Computed values

Calculations on CaCO in I4mm with PBE+D3 yield a computed bandgap of 0.00 eV.